First-principles data

| Formula | Space group | Case | Theory | Result |
|---|---|---|---|---|
| Sn4CuAu3 | P-3m1, trigonal | - | DFT-HSE06 | DOS near E_F (about ±0.4 eV) 0.307 states/eV per atom |
| Au5Pd | P2/m, monoclinic | - | optB86b-vdW | DOS near E_F (about ±0.4 eV) 0.301 states/eV per atom |
| full-Heusler SnCo2Mn | - | Co-site Mg (Mg_Co), 1 in 16 | DFT-PBEsol | DOS near E_F (about ±0.4 eV) 0.465 states/eV per atom; spin polarization around the Fermi energy 39.21 %; net μ_spin per cell 39.08 μB; largest local magnetic moment (spin contribution) 3.168 μB |
| GaZnMgY3 | Cm, monoclinic | - | OFR2 | DOS near E_F (about ±0.4 eV) 0.718 states/eV per atom |
| Si3C4 | Imm2 | - | GFN1-xTB (tight binding) | DOS near E_F (about ±0.4 eV) 0.097 states/eV per atom |
| alpha-Sn | Fd-3m, cubic | Lu substitutional (Lu_Sn), 12.5% Lu | SCAN | DOS near E_F (about ±0.4 eV) 0.655 states/eV per atom |
| Zn2Ca2Sr | C2/m, monoclinic | Sr-site Na (Na_Sr), 1 in 5 | vdW-DF2 | DOS near E_F (about ±0.4 eV) 0.854 states/eV per atom |
| MoZr2HfC4 | R3m, rhombohedral | - | DFT-r2SCAN | DOS near E_F (about ±0.4 eV) 0.233 states/eV per atom |
| Al7Ag2CaSr2 | C2/m, monoclinic | neutral Al-site vacancy (V_Al) (site 1 of 3), 36-atom cell | DFT-PBEsol | DOS near E_F (about ±0.4 eV) 0.444 states/eV per atom |
| SrMg2Rh | Cmcm | - | DFT-r2SCAN | DOS near E_F (about ±0.4 eV) 0.485 states/eV per atom |
| B1 NbC | - | - | optB88-vdW | DOS near E_F (about ±0.4 eV) 0.380 states/eV per atom |
| Al5Fe | P21/m, monoclinic | neutral Al-site vacancy (V_Al) (site 3 of 4), 36-atom cell | DFT-PBEsol | DOS near E_F (about ±0.4 eV) 0.427 states/eV per atom |
| LaRu2GeN | Cmcm | neutral La vacancy, 30-atom cell | DFT-HSE06 | DOS near E_F (about ±0.4 eV) 0.421 states/eV per atom |
| Al3Sc9N2 | P-3m1, trigonal | Al-site Cd (Cd_Al) (site 2 of 2), 1 in 6 | AM05 | DOS near E_F (about ±0.4 eV) 0.748 states/eV per atom |
| W3B | Cmcm | neutral W vacancy (11-fold site), 24-atom cell | DFT-PBEsol | DOS near E_F (about ±0.4 eV) 0.539 states/eV per atom |
| Al5W | P6322, hexagonal | W-site Re (Re_W), 1 in 6 | DFT-HSE06 | DOS near E_F (about ±0.4 eV) 0.161 states/eV per atom |